Calculated properties

## δ-WN [No. 187], neutral tungsten-site vacancy (V_{W}), 36-atom supercell, W-rich conditions
GGA-PBEsol results
formation energy: -2.7 eV

## CuAl₅S₈ (copper aluminum sulfide) [No. 216], neutral sulfur-on-aluminum antisite defect (S_{Al}) (6-fold site), 28-atom supercell, referenced to the pure elements
PET-OMat-S (machine-learned potential) results
formation energy: 4.6 eV